First-principles data

Hf(OtBu)4 adsorbed on TiN(111), with a full layer of NH in the places of the next N, coverage 0.68 per nm², intact by r²SCAN+rVV10 (remark: an idealized termination) -> shortest nonbonded distance from adsorbate H to surface H 2.02 Å, largest change in Hf-O bond length on adsorption 0.013 Å
HNEt2 adsorbed on Si(100)-(2×1), with one H on each dimer atom, associative (non-dissociative) adsorption at 0.85 nm⁻² by r²SCAN+rVV10 -> shortest nonbonded distance from adsorbate H to surface H 2.20 Å